With optB88-vdW on rev-vdW-DF2 geometries, we obtain for an ordered monolayer of the thiol C11H22S (R-SH → RS* + H*, R = undec-10-enyl, H* on a surface anion) on anatase-type TiO2 with a clean exposed (101) plane (2-molecule cell, 5.17 molecules/nm²) (remark: not checked against measurements; protons moved, so the layer isn't quite the equation's product) a reaction energy per molecule (from the uncoated surface and the gas, negative if favourable) of -1.95 eV.
Calculations on an ordered monolayer of the amine C18H39N (R-NH2 → RNH2*, R = octadecyl) on adsorbate-free Mo(110) surface (1-molecule cell, 4.77 molecules/nm²) with optB88-vdW on rev-vdW-DF2 geometries (remark: not checked against measurements) yield a reaction energy per molecule (from the uncoated surface and the gas, negative if favourable) of -3.11 eV.
With r²SCAN+rVV10 on rev-vdW-DF2 geometries, we obtain for an ordered monolayer of the amine C6H7N (R-NH2 → RNH2*, R = phenyl) on bare TiN(100) (3.74 molecules per nm², 1 per cell) (remark: not checked against measurements) a reaction energy per molecule (from the uncoated surface and the gas, negative if favourable) of -1.23 eV and a work function of the uncoated surface of 2.80 eV.
Calculations on an ordered monolayer of the sulfonic acid C4H10O3S (R-SO3H → RSO3* + H*, R = butyl, H* on a surface anion) on bare (111)-oriented Cu2O surface (1-molecule cell, 3.23 molecules/nm²) with optB88-vdW on rev-vdW-DF2 geometries (remark: not checked against measurements; a non-stoichiometric surface may be more stable; includes a rearrangement of the surface) yield a reaction energy per molecule (from the uncoated surface and the gas, negative if favourable) of -2.61 eV.
With BEEF-vdW on rev-vdW-DF2 geometries, we obtain for an ordered monolayer of the carboxylic acid C13H10O2 (R-COOH → RCOO* + H*, R = biphenyl-4-yl, H* on a surface anion) on pristine α-Al2O3(0001) (2-molecule cell, 3.41 molecules/nm²) (remark: not checked against measurements) a reaction energy per molecule (from the uncoated surface and the gas, negative if favourable) of -2.78 eV.
Calculations on an ordered monolayer of the alcohol C8H18O (R-OH → RO* + ½ H2, R = octyl) on bare Co(0001) (5.44 molecules per nm², 2 per cell) with BEEF-vdW on rev-vdW-DF2 geometries (remark: not checked against measurements) yield a reaction energy per molecule (from the uncoated surface and the gas, negative if favourable) of -0.71 eV and a work function of the uncoated surface of 5.14 eV.
Calculations on an ordered monolayer of the phosphonic acid C4H11O3P (R-PO(OH)2 → RPO3* + H2, R = butyl) on adsorbate-free Cu(100) surface (1-molecule cell, 3.94 molecules/nm²) with optB88-vdW on rev-vdW-DF2 geometries (remark: not checked against measurements) yield a reaction energy per molecule (from the uncoated surface and the gas, negative if favourable) of -1.82 eV.
With rev-vdW-DF2, we obtain for an ordered monolayer of the thiol C11H24OS (R-SH → RS* + H*, R = 11-hydroxyundecyl, H* on a surface anion) on bare monoclinic HfO2(001) (3.79 molecules per nm², 1 per cell) (remark: not checked against measurements) a reaction energy per molecule (from the uncoated surface and the gas, negative if favourable) of -2.47 eV and a reaction energy per area (from the uncoated surface and the gas, negative if favourable) of -9.4 eV/nm².
Calculations on an ordered monolayer of the phosphonic acid C12H24F3O3P (R-PO(OH)2 → RPO3H* + H*, R = 12,12,12-trifluorododecyl, H* on a surface anion) on bare m-WO3(001) surface (2-molecule cell, 3.69 molecules/nm²) with rev-vdW-DF2 (remark: not checked against measurements; protons moved, so the layer isn't quite the equation's product) yield a reaction energy per molecule (from the uncoated surface and the gas, negative if favourable) of -2.88 eV and a reaction energy per area (from the uncoated surface and the gas, negative if favourable) of -10.6 eV/nm².
With r²SCAN+rVV10 on rev-vdW-DF2 geometries, we obtain for an ordered monolayer of the sulfonic acid C6H6O3S (R-SO3H → RSO3* + ½ H2, R = phenyl) on adsorbate-free W(110) surface (2-molecule cell, 4.04 molecules/nm²) (remark: not checked against measurements) a reaction energy per molecule (from the uncoated surface and the gas, negative if favourable) of -3.02 eV and a work function of the uncoated surface of 5.02 eV.
Calculations on an ordered monolayer of the thiol C12H26S (R-SH → RS* + ½ H2, R = dodecyl) on adsorbate-free Au(111) surface (2-molecule cell, 3.92 molecules/nm²) with BEEF-vdW on rev-vdW-DF2 geometries (remark: not checked against measurements; without the metal adatoms that real thiolates bind; without the herringbone reconstruction) yield a reaction energy per molecule (from the uncoated surface and the gas, negative if favourable) of -0.80 eV.
With optB88-vdW on rev-vdW-DF2 geometries, we obtain for an ordered monolayer of the thiol C8H18S (R-SH → RS* + ½ H2, R = octyl) on bare Pt(111) (5 molecules per nm², 1 per cell) (remark: not checked against measurements) a reaction energy per molecule (from the uncoated surface and the gas, negative if favourable) of -2.19 eV.
With r²SCAN+rVV10 on rev-vdW-DF2 geometries, we obtain for an ordered monolayer of the alcohol C18H38O (R-OH → RO* + H*, R = octadecyl, H* on a surface anion) on bare monoclinic ZrO2(-111) (4.51 molecules per nm², 2 per cell) (remark: not checked against measurements; protons moved, so the layer isn't quite the equation's product) a reaction energy per molecule (from the uncoated surface and the gas, negative if favourable) of -2.88 eV.
Calculations on an ordered monolayer of the carboxylic acid C13H26O2 (R-COOH → RCOO* + ½ H2, R = dodecyl) on adsorbate-free Ru(0001) surface (2-molecule cell, 4.54 molecules/nm²) with BEEF-vdW on rev-vdW-DF2 geometries (remark: not checked against measurements) yield a reaction energy per molecule (from the uncoated surface and the gas, negative if favourable) of -1.78 eV and a work function of the uncoated surface of 5.23 eV.